compound; functional; remark; result
orthorhombic Y4C5(110) on cubic BeSe(110); r2SCAN+rVV10 with HSE06 band edges; this method failed a lab check: a barrier's change between two metals on one substrate; "n-type SBH 1.27 eV; p-type SBH 2.06 eV"
tetragonal SnO2(101)/orthorhombic BaGeO3(001); r2SCAN+rVV10 with HSE06 band edges; -; "valence band offset ΔEv (positive if lower in BaGeO3) 0.646 eV; conduction band offset ΔEc (positive if lower in BaGeO3) -2.01 eV"
orthorhombic TiB(001) grown on cubic AlSb(110), lattice match 2; r2SCAN+rVV10; this method failed a lab check: work of separation; ideal work of separation 2.54 J/m²
cubic Si(100) grown on orthorhombic Y3TaO7(010), lattice match 2; r2SCAN+rVV10; -; "ideal work of separation 1.32 J/m²; smallest cross-interface atomic separation 1.67 Å; interface dipole (ID) 1.37 eV"
trigonal Mg3Sb2(0001)/orthorhombic MoO3(100); r2SCAN+rVV10 with HSE06 band edges; -; "valence band offset ΔEv (positive if lower in MoO3) 3.20 eV; conduction band offset ΔEc (positive if lower in MoO3) 0.515 eV"
cubic NaCl(100)/cubic CaF2(110), lattice match 2; r2SCAN+rVV10 with HSE06 band edges; -; "valence band offset ΔEv (positive if lower in CaF2) 1.77 eV; conduction band offset ΔEc (positive if lower in CaF2) -1.04 eV"
Ir(111)/CaF2(110); r2SCAN+rVV10; -; equilibrium interfacial distance d0 2.27 Å
cubic Al(111) grown on trigonal GaPO4(10-12), lattice match 2; r2SCAN+rVV10; this method failed a lab check: work of separation; ideal work of separation 1.68 J/m²